1. orthorhombic Ca2Ni3Ge2Si2 (Cmcm): r²SCAN calculated VBM–CBM gap 0.00 eV
2. CsCuTe (P63/mmc): r²SCAN E_f -0.69 eV/atom
3. rhombohedral Ba3CoO4 (R-3c): r²SCAN E_f -2.43 eV/atom
4. YSAG (yttrium scandium aluminum garnet): r²SCAN r2SCAN-calculated ε_inf 3.66
5. tetragonal SrO2 (strontium peroxide) (I4/mmm): r²SCAN net spin moment 0.00 μ_B/atom
6. orthorhombic MnFeB (Fmmm): r²SCAN maximum local magnetic moment 2.51 Bohr magnetons, Js 1.90 T, magnitude of the spin polarization at the Fermi level 20 %, energy advantage of parallel spin alignment over the best alternative arrangement 34 meV per magnetic atom
7. HfTaSe (P4/nmm): r2SCAN+rVV10 net spin moment 0.00 μ_B/atom
8. triclinic Mg(HF)2(BF4)2 (P-1): r2SCAN+rVV10 net spin moment 0.00 μ_B/atom